Computed values

1. bixbyite In2O3 (Ia-3), He migration by the interstitial mechanism, path: the lowest for long-range travel, charge 0: hybrid DFT (HSE06) (remark: not checked against measurements) Em 0.94 eV, volume of migration, defined as +∂Em/∂p 2.5 Å³, strain derivative of the migration barrier for biaxial strain in the (001) plane (tensile positive), minimum over orientations -40 meV/%, maximum ∂Em/∂ε_biax over orientations, (001) plane, tensile strain positive -13 meV/%, minimum strain derivative of the migration barrier over orientations, uniaxial stress along [110] (tensile strain positive) -36 meV/%, largest (most positive) strain coefficient of the migration energy among orientations, under uniaxial tension along [110] 17 meV/%
2. Sc-doped wurtzite AlN with Sc on 50% of cation sites, confined to alternate (0001) planes, free of stress, Al₂₄Sc₂₄N₄₈ per cell, coherent 180° polarization switching through the hexagonal layered form: r2SCAN+rVV10 Psp (half the switching charge along c) 107.3 μC/cm², mean anion–cation relative displacement 1.120 Å, Z* of an anion averaged over its travel -2.94 e
3. gas-phase reaction Ti(MeCp)(OH)3 → Ti(MeCp)(OH)2 + OH: r2SCAN-D4//PBE0-D3(BJ) (remark: not checked against measurements) BDE_298 411.5 kJ mol⁻¹
4. polar orthorhombic (Pca21) Hf0.5Zr0.5O2 with Ce on 6.25% of the cation sites, (111) film at +2% biaxial strain, one quasi-random Hf15Zr15Ce2O64 cell, uniform polarization reversal with the polar and spacer layers swapping roles: DFT (LDA) (remark: not checked against measurements) E_reversed − E_initial (dopants fixed in place) 0.4 meV per formula unit, Psp (half the switching charge along c) 49.2 μC/cm²
5. clean Ru(0001), reaction Ru(PhEt)(Et-chd) → Ru(PhEt)* + Et-chd* (Ru(PhEt)(Et-chd) = (1-ethyl-1,4-cyclohexadiene)(ethylbenzene)ruthenium) at a full inhibitor layer of bis(dimethylamino)dimethylsilane (bound by SiMe2(NMe2)2 → SiC6H17N2* + ½ H2; 1.9 per nm²), less one molecule per cell,, slab cell with a surface area of 1.57 nm²: rev-vdW-DF2//r2SCAN+rVV10 (remark: not checked against measurements) transition-state energy relative to the separated reactants -0.37 eV, barrier height measured from the adsorbed state 0.84 eV, transition-state destabilization by the inhibitor (positive if raised), inhibited minus uninhibited surface at their respective best sites 1.29 eV
6. β-phase Si₃N₄ (0001) surface with areal densities of 6.0 NH₂/nm² and 6.0 NH/nm², band of the antisymmetric Mo-Cl stretch of Cl bonded to Mo (mixed with the skeletal bend at Mo bonded to four Cl and N; one mode per cell) at the reacting site before the step N-MoCl4* + NH3 → N-MoCl3(NH2)* + HCl (earlier: MoCl5 binds at N-H and loses Cl as HCl; one surface proton had also moved), A_cell = 1.5 nm²: rev-vdW-DF2 (remark: such values missed their lab check in r2SCAN+rVV10; less sure, as it couples to atoms that were held) harmonic frequency 370 cm^-1
7. dissociation step Al(N(CH₃)₂)F_ads → Al(N(CH₃)₂)_ads + F_ads at the Al/Rh-terminated (110) face of RhAl: harmonic transition-state theory on optB88-vdW//rev-vdW-DF2 (remark: the same calculation in rev-vdW-DF2 missed its lab check on barriers) 200 °C forward rate constant, log10(k/s⁻¹) 2.1, 300 °C forward rate constant, log10(k/s⁻¹) 4.2, 400 °C forward rate constant, log10(k/s⁻¹) 5.6, base-10 logarithm of the per-site reverse rate constant in s⁻¹ at 300 °C and unit coverages 11.5
8. gaseous 1,4-C6H4(NH2)2, name: 1,4-diaminobenzene: ωB97M-V//ωB97X-D3(BJ) energy of the relaxed cation relative to the cation at the neutral geometry -0.59 eV
9. InSb (indium antimonide) (F4̄3m, cubic), APB on (110), sheared in-plane away from the ideal structure, repeat length 30 Å: HSE06 on r2SCAN geometries (remark: not checked against measurements; the cell has little or no gap) computed bandgap narrowing 0.234 eV, valence band maximum relative to that of the perfect crystal 0.226 eV, conduction band minimum relative to that of the pristine bulk -0.008 eV, computed band gap of the perfect crystal 0.250 eV
10. formation of Hacac* and Cu(acac)* from Cu(acac)2* and H* on Cu(111), Hacac: acetylacetone (enol), acac: acetylacetonate: optB88-vdW//rev-vdW-DF2 (remark: the same calculation in rev-vdW-DF2 missed its lab check; the saddle is only one stage's, and another may be higher; DFT didn't follow the whole path) E_act vs. separately adsorbed reactants 0.69 eV
11. dissociative electron attachment to gas-phase GeF₃(NH₂) forming NH₂⁻ and GeF₃: CCSD(T)//ωB97X-D3(BJ) (remark: not checked against measurements) Eth (thermochemical, 0 K) 3.27 eV
12. gaseous Fe(CO)4(PH3), name: tetracarbonyl(phosphine)iron: ωB97M-V//ωB97X-D3(BJ) (remark: not checked against measurements) anion VDE (anion is a weakly bound complex of fragments) 2.74 eV
13. decomposition of surface-bound Mo(CH₂CHCH₂) to surface-bound Mo(CH₂CCH₂) and hydrogen adatom on Mo(321): harmonic transition-state theory on r2SCAN+rVV10//rev-vdW-DF2 (remark: the same calculation in rev-vdW-DF2 missed its lab check on barriers) 200 °C forward rate constant, log10(k/s⁻¹) 5.8, 300 °C forward rate constant, log10(k/s⁻¹) 7.1, 400 °C forward rate constant, log10(k/s⁻¹) 8.0, base-10 logarithm of the per-site reverse rate constant in s⁻¹ at 300 °C and unit coverages 3.9
14. OH adsorbed on Si-terminated tetragonal MoSi2(112): rev-vdW-DF2 (remark: this method missed its lab check) formation energy relative to H₂O(g) and H₂(g) -1.34 eV
15. gaseous bis(bis(trimethylsilyl)amido)tin (Sn(hmds)2), Sn atom (bonded to 2 N), one molecule in free space: RPBE ΔSCF on r2SCAN+rVV10 geometries (remark: its calibration, in a metal, may not carry over) Sn 3d5/2 binding energy (referenced to the vacuum level, calibrated to one measured line) 491.55 eV
16. amorphous InGaZnO4 of low density (4.75 g/cm³), O atom (bonded to 1 Ga and 2 Zn at 1.81 to 1.92 Å) (the lower in coupling of 2 such), defect-free, quenched sample 4: LAK on r2SCAN geometries (remark: such values missed their lab check; a learned potential made the glass) ¹⁷O quadrupole coupling constant (C_Q) 3.59 MHz
17. extra O atom at an interstitial site near the amorphous Al₂O₃/amorphous InGa₃Zn₂O₈ interface, 2.9 Å from interface 2 in a-Al₂O₃, bonded to 2 O for q = +2 and to 3 Al for q = -2: hybrid DFT (HSE06) (remark: one site in one model) net spin polarization N↑ − N↓ in charge state -2 0.00 μB, distance from the O atom to its nearest bonded neighbor, Al, in the -2 charge state 1.801 Å, IAO partial charge on O (charge state -2) -0.94 e
18. tellurantimony (antimony telluride), Cl_Te defect, at the 3a Wyckoff position with 6 Sb nearest neighbours, average distance 3.17 Å: r2SCAN+rVV10 with HSE06 band edges + a hydrogenic model with r2SCAN's band mass (remark: an unsure finite-size correction; spin-orbit coupling matters here, and is left out; this method missed its lab check) ε(1+/0) − Ev 0.43 eV, Ec − ε(1+/0) 0.00 eV
19. bare Ir(111), C atom (bonded to 2 C and N, and to Ir of the surface) of intact adsorbed aniline, coverage 0.98 per nm²: RPBE ΔSCF on r2SCAN+rVV10 geometries (remark: its lab check passed, but had no case like this) BE(C 1s) relative to the Fermi edge with single-line experimental calibration 285.74 eV
20. exchange reaction Co(CH₂CHCH₂)(CO)₃(g) + AlCl₃(g) → CoCl(CO)₃(g) + Al(CH₂CHCH₂)Cl₂(g): PW6B95-D3(BJ)//ωB97X-D3(BJ) (ωB97X-V for some structures) (remark: not checked against measurements) ΔHTS (298 K, singlet, step 1 of 2, vs. separated reactants) -17.4 kJ mol⁻¹
21. a-InGaZnO (In:Ga:Zn = 3:1:1), In atom (bonded to 5 O; to 4 O without the defect; 2.62 Å from the defect) at an O vacancy (charge 0; the missing O was bonded to 2 In and 1 Zn; nearest metals In at 2.0 Å, Zn at 2.1 Å, In at 2.6 Å, In at 2.7 Å and Ga at 3.4 Å): LAK on r2SCAN geometries (remark: such values missed their lab check, which had only other elements; a learned potential made the glass; it may ionize in a larger cell) ¹¹⁵In NQCC (C_Q) -205 MHz
22. O vacancy with 2 added H atoms near the amorphous Al₂O₃/amorphous InGaZn₄O₇ interface, 0.2 Å deep in a-Al₂O₃, measured from interface 1: TASK (remark: one site in one model; the passivant doesn't stay bonded at the defect; a nearby site is lower; a lower state of another sort isn't counted; its depth differs with its charge; the same calculation in HSE06 missed its lab check) thermodynamic charge-state transition energy (+4/+2) measured from the valence band top of amorphous InGaZn₄O₇ 0.70 eV
23. gas-phase reaction BiMeCl2 → BiCl2 + Me: ωB97M-V//PBE0-D3(BJ) (remark: not checked against measurements) BDE_298 208.7 kJ mol⁻¹, reaction Gibbs energy, ΔrG, at T = 298 K and p = 1 bar 164 kJ mol⁻¹, reaction Gibbs energy, ΔrG, at T = 500 K and p = 1 bar 133 kJ mol⁻¹, reaction Gibbs energy, ΔrG, at T = 700 K and p = 1 bar 103 kJ mol⁻¹
24. the Σ21 (4-21)[11-2] symmetric tilt grain boundary in fcc Al: DFT-PBEsol (remark: the same calculation in r2SCAN missed its lab check) excess energy of the grain boundary per unit area 0.514 J/m2